Calculated properties

| Formula | System | Theory | Remark | Trap energy above the o-HfO2 valence band maximum, -1/-2 transition [eV] | Depth of the (-1/-2) trap level below the conduction band edge of orthorhombic HfO2 [eV] | Thermodynamic charge-state transition energy (-1/-2) measured from the valence band top of amorphous SiO2 [eV] | EC − Et (-1/-2, a-SiO2) [eV] |
|---|---|---|---|---|---|---|---|
| V_O near the interface of orthorhombic HfO2 with its (100) face on amorphous SiO2 | layer: amorphous SiO2, distance from interface 1: 0.6 Å, bonded atoms: 1 Hf + 1 Si | DFT-HSE06 | one site in one model; a metastable level; the carrier is trapped on other atoms nearby; not converged with the cell's size; this method missed its lab check | 5.16 | 0.87 | 5.71 | 1.76 |